Formula; Symmetry; Method; Formation energy [eV/atom]
MgZnSe2; R-3m; AM05; -0.77
AlNi2W; P4/mmm; DFT (PBEsol); -0.30